DFT results

Compound & Symmetry & System & Method & Remark & Highest phonon wavenumber at q = 0 (without LO–TO splitting) [cm-1] \\
\hline
TaW2N3 & P-6m2, No. 187 & - & PET-MAD-S 1.6 (machine-learned potential) & without LO-TO splitting & 454 \\
YCu2In & Fm-3m, No. 225 & using the YAg2In cell parameters & PBEsol & without LO-TO splitting & 145 \\
ScInN2 & P-4m2, No. 115 & - & LDA & without LO-TO splitting & 602 \\
rock-salt TaC & Fm-3m & +1.6% biaxial strain in the (001) plane, other dimensions held & PET-OMAD-S (machine-learned potential) & without LO-TO splitting & 567 \\
CuIr & P-6m2, No. 187 & - & PET-OMAD-S (machine-learned potential) & without LO-TO splitting & 246 \\
NbMo & Pm-3m, No. 221 & - & PBE & without LO-TO splitting & 249 \\
TiWMoAl & F-43m, No. 216 & - & AM05 & without LO-TO splitting & 342 \\
NaSbF6 & Fm-3m & -1.5% uniaxial strain along [111] & PBEsol & without LO-TO splitting & 628 \\
NbZn2 & Fd-3m, No. 227 & - & PBEsol & without LO-TO splitting & 337 \\
AlBAs2 & R3m & - & PET-OMAD-S (machine-learned potential) & without LO-TO splitting & 622 \\
AlBP2 & P-4m2, No. 115 & -1.5% (110) biaxial strain & LDA & without LO-TO splitting & 689 \\
In2GaN3 & I-4m2, No. 119 & - & PET-OMAD-S (machine-learned potential) & without LO-TO splitting & 600 \\